{"compound": "trigonal Nb₆Mg₃O₁₁", "space_group": "P3̄m1", "system": "(0001) in-plane biaxial strain of -2.25%", "method": "MACE-MPA-0 (machine-learned potential)", "strain-induced change in total energy [meV/atom]": 11.00, "mean in-plane stress σ∥ (positive = tensile) [GPa]": -6.678}
{"compound": "monoclinic Al₇InAs₇P", "space_group": "Cm", "system": "(100) in-plane biaxial strain of +3%", "method": "DFT (PBEsol)", "volume per atom [Å^3/atom]": 24.2}